Simulation summary

Compound  Space group  Method  Magnetization M [μ_B/atom]
barium gallium nitride BaGaN  C2/m  DFT-r2SCAN  0.0
Ti2IrAl3 intermetallic  P63/mmc  DFT-r2SCAN  0.4
lithium calcium tin nitride LiCaSnN  I4mm  r2SCAN+rVV10  0.0
scandium cobalt boride Sc2Co5B4  Fmmm  DFT-r2SCAN  0.0